Relaxed structures from a DFT study of Ir on Ga's site in GaAl7N8 (Cm)

They can include metastable forms and reference structures, such as a clean host or a free molecule. Learned potentials proposed many of the starting structures, and made any amorphous part.

A periodic cell (Al28Ga3IrN32, charge -2, net moment 2 μB), relaxed in DD-RSH-CAM:
64
Lattice="-5.0094 -6.2314 -5.3961 5.0094 -6.2314 5.3961 -5.0098 -6.2314 5.3975" pbc="T T T"
Al -4.979 -7.774 -2.738
Al -7.511 -9.352 -1.801
N -4.372 -9.345 -1.832
Al -2.48 -9.345 -1.804
N -4.406 -6.23 -1.785
Al -2.505 -6.229 -1.797
Al -2.481 -3.115 -1.804
N -6.806 -12.461 0.002
N -6.942 -9.34 -0.016
Ga -5.007 -9.33 -0.004
N -1.901 -9.33 0.005
Al -4.993 -6.23 0.013
N -1.948 -6.23 0.006
N -1.902 -3.129 0.005
Al -7.468 -10.926 0.898
Al -2.519 -10.872 0.918
N -4.394 -7.754 0.923
Al -2.503 -7.785 0.914
N 0.616 -7.823 0.891
Al -2.503 -4.674 0.914
N 0.616 -4.637 0.891
N -4.419 -10.876 0.96
N 0.73 -10.795 0.977
N 0.73 -1.664 0.977
N -6.884 -14.009 2.728
Al -5.001 -14.03 2.718
N -1.89 -14.031 2.711
N -6.883 -10.913 2.727
Al -5 -10.892 2.718
N -1.889 -10.891 2.71
Al 0.032 -10.918 2.659
N -1.871 -7.811 2.691
Al 0.014 -7.806 2.673
Al -4.985 -7.75 2.741
Al 0.014 -4.653 2.673
N -1.871 -4.649 2.691
N -4.263 -6.23 3.457
N 0.566 -6.23 3.513
Al 2.478 -6.229 3.542
N -4.403 -15.583 3.6
N -4.366 -12.461 3.554
Al -2.469 -12.461 3.585
N -4.403 -9.339 3.601
Al -2.502 -9.339 3.595
N 0.637 -9.345 3.564
Al -2.439 -6.23 3.612
Al -4.985 -15.643 5.405
Ga -5.002 -12.461 5.392
N -1.897 -12.462 5.394
N -1.933 -9.35 5.38
Ga 0.002 -9.362 5.392
Al -4.985 -9.28 5.406
Al 0.168 -6.23 5.395
N 2.547 -6.23 5.382
Ir 4.576 -6.229 5.381
Al -2.504 -14.031 6.283
Al -2.504 -10.892 6.283
N 0.616 -10.936 6.319
Al -2.459 -7.764 6.294
Al 2.49 -7.819 6.315
N 0.59 -7.816 6.356
N -1.898 -14.025 8.07
N -1.897 -10.897 8.069
Al 0.025 -10.941 8.137

A periodic cell (Al28Ga3IrN32, charge -3, net moment 1 μB), relaxed in DD-RSH-CAM:
64
Lattice="-5.0094 -6.2314 -5.3961 5.0094 -6.2314 5.3961 -5.0098 -6.2314 5.3975" pbc="T T T"
Al -4.975 -7.765 -2.67
Al -7.488 -9.338 -1.799
N -4.351 -9.324 -1.791
Al -2.471 -9.318 -1.789
N -4.399 -6.204 -1.752
Al -2.501 -6.207 -1.78
Al -2.482 -3.099 -1.802
N -6.813 -12.434 0.017
Al -4.875 -12.439 0.006
N -6.933 -9.335 -0.017
Ga -4.993 -9.322 0.027
N -1.892 -9.315 0.018
N -1.955 -6.208 0.024
N -1.91 -3.109 0.011
N -2.202 -12.448 0.098
Al -4.983 -6.208 0.055
Al -7.506 -10.893 0.914
Al -2.473 -10.874 0.933
N -4.399 -7.756 0.943
Al -2.506 -7.768 0.943
N 0.617 -7.78 0.876
Al -2.502 -4.647 0.936
N 0.62 -4.598 0.877
N -4.381 -10.89 0.956
N 0.716 -10.709 1.04
N 0.692 -1.662 1.062
N -6.872 -13.979 2.738
Al -4.985 -13.997 2.723
N -1.873 -14.007 2.733
N -6.869 -10.903 2.734
Al -4.98 -10.884 2.715
N -1.862 -10.873 2.73
Al 0.046 -10.878 2.699
N -1.8 -7.795 2.697
Al 0.089 -7.774 2.682
N -1.792 -4.607 2.69
Al 0.09 -4.626 2.68
Al -5.024 -7.726 2.829
N -4.086 -6.169 3.198
N -4.38 -15.538 3.602
N -4.355 -12.441 3.564
Al -2.457 -12.436 3.597
N -4.363 -9.36 3.585
Al -2.476 -9.311 3.596
N 0.645 -9.316 3.599
Al -2.331 -6.196 3.585
N 0.642 -6.202 3.565
Al 2.66 -6.222 3.641
Al -4.98 -15.621 5.412
Ga -5.004 -12.421 5.399
N -1.89 -12.433 5.402
N -1.936 -9.301 5.391
Ga 0.006 -9.315 5.41
Al -5 -9.196 5.377
Al -2.51 -14.016 6.27
Al -2.51 -10.856 6.282
N 0.61 -10.881 6.32
Al 2.524 -7.784 6.327
Al -2.499 -7.737 6.316
N 0.616 -7.761 6.36
N -1.946 -14.048 8.029
N -1.917 -10.842 8.054
Al 0.004 -10.895 8.16
Ir -0.139 -12.589 10.305

A periodic cell (Al28Ga3IrN32, charge -4), relaxed in DD-RSH-CAM with forces of up to 0.18 eV/Å left:
64
Lattice="-5.0094 -6.2314 -5.3961 5.0094 -6.2314 5.3961 -5.0098 -6.2314 5.3975" pbc="T T T"
Al -4.991 -7.794 -2.711
Al -7.519 -9.381 -1.819
N -4.39 -9.348 -1.794
Al -2.512 -9.346 -1.813
N -4.431 -6.241 -1.76
Al -2.532 -6.241 -1.787
Al -2.513 -3.136 -1.814
N -6.765 -12.472 0.025
Al -4.741 -12.473 0.01
Al -0.015 -9.469 -0.011
N -6.963 -9.372 -0.041
Ga -5.03 -9.329 0.029
N -1.939 -9.329 0.004
N -1.987 -6.241 0.015
Ga -0.029 -6.24 -0.015
N -1.94 -3.154 0.004
Al -0.016 -3.007 -0.014
N -2.485 -12.47 0.093
N 0.58 -7.836 0.849
N 0.58 -4.645 0.849
Al -7.505 -10.946 0.896
Al -2.511 -10.884 0.919
Al -2.543 -7.792 0.942
Al -2.543 -4.69 0.942
N -4.425 -10.868 0.975
N 0.712 -10.754 1.037
N -4.435 -7.763 0.961
N 0.715 -1.728 1.04
Al -5.015 -14.051 2.718
N -6.897 -14.006 2.735
N -1.893 -14.043 2.713
N -6.899 -10.94 2.735
Al -5.016 -10.895 2.718
N -1.893 -10.903 2.713
Al 0.018 -10.92 2.684
N -1.805 -7.843 2.675
Al 0.073 -7.825 2.662
Al 0.073 -4.657 2.662
N -1.805 -4.639 2.675
Al -5.072 -7.702 2.883
N -4.035 -6.242 3.323
N -4.386 -12.473 3.543
N 0.602 -6.241 3.515
N -4.405 -15.583 3.598
Al -2.489 -12.472 3.569
N -4.404 -9.364 3.596
N 0.619 -9.366 3.602
Al -2.509 -9.333 3.578
Al -2.288 -6.241 3.605
Al 2.635 -6.241 3.6
N -1.93 -12.472 5.375
Ga -0.02 -9.385 5.425
N -1.953 -9.341 5.356
Al -0.012 -12.472 5.45
Al -2.552 -14.064 6.242
Al -2.552 -10.88 6.243
Al -2.493 -7.767 6.293
Al 2.502 -7.827 6.314
N 0.574 -10.951 6.357
N 0.586 -7.846 6.371
N -1.998 -14.102 7.993
N -1.996 -10.843 7.994
Al -0.062 -11.014 8.279
Ir -0.379 -12.48 10.323
